First-principles data

r²SCAN gives the (401) surface of Y5Pt2In4 in Pbam a work function of 3.55 eV. r²SCAN predicts that a (010)-oriented surface of Ac3BC2N in Cmcm, no. 63 has a work function of 1.79 eV. r²SCAN predicts that the (11-20) surface of NiCo3Sn6Te6 in R-3 has a work function of 4.46 eV. r²SCAN predicts that a (311)-oriented surface of Y2MnIr5B2 in P4/mbm, no. 127 has a work function of 3.93 eV. r²SCAN predicts that a (0001)-oriented surface of NaTi2O3 in P-3m1, no. 164 has a work function of 2.87 eV. r²SCAN predicts that a (100)-oriented surface of ScTi5N3 in C2/m, no. 12 has a work function of 3.51 eV. r²SCAN predicts that a (10-12)-oriented surface of Ti9C4O2 in P-3c1, no. 165 has a work function of 3.21 eV. r²SCAN gives a (121)-oriented surface of Mg3Ni4P4 in Immm, no. 71 (spin polarisation off) a work function of 4.31 eV. r²SCAN gives a (110)-oriented surface of Pt2CoGa in I4/mmm, no. 139 a work function of 4.58 eV. r²SCAN predicts that a (11-20)-oriented surface of Ni2In2Ga in P-3m1, no. 164 (spin polarisation off) has a work function of 4.51 eV. r²SCAN gives a (331)-oriented surface of Hf2RePt in Fm-3m, no. 225 a work function of 4.11 eV. r²SCAN gives a (0001)-oriented surface of Ti2TaGa2C2 in P-3m1, no. 164 a work function of 4.22 eV. r²SCAN gives a (100)-oriented surface of LiLaPd6B in P4/nmm, no. 129 a work function of 3.79 eV. r²SCAN predicts that a (041)-oriented surface of Co2AlB2 in Cmmm, no. 65 has a work function of 4.90 eV. r²SCAN predicts that a (301)-oriented surface of ScAg3Hg2 in P21/m, no. 11 has a work function of 4.19 eV. r²SCAN gives a (013)-oriented surface of Mg2Cu in Fddd, no. 70 a work function of 3.86 eV. r²SCAN gives a (001)-oriented surface of LaGa5Sn in P4/nmm, no. 129 a work function of 4.49 eV. r²SCAN gives a (10-14)-oriented surface of Fe6Ga in R-3m, no. 166 a work function of 4.11 eV. r²SCAN predicts that a (0001)-oriented surface of TiTaP2 in R-3m, no. 166 has a work function of 5.15 eV. r²SCAN gives a (11-20)-oriented surface of HfV2 in P63/mmc, no. 194 a work function of 3.68 eV. r²SCAN predicts that the (110) surface of Hf3Ni4Si4 in Immm (no spin) has a work function of 4.08 eV. r²SCAN+rVV10 predicts that a (001)-oriented surface of Ti3Te2 in I4/mmm, no. 139 has a work function of 4.14 eV. r²SCAN gives a (110)-oriented surface of BaIr2P4 in I4/mmm, no. 139 a work function of 2.71 eV. r²SCAN predicts that the (001) surface of ZrIr2Zn in Cmcm has a work function of 4.71 eV.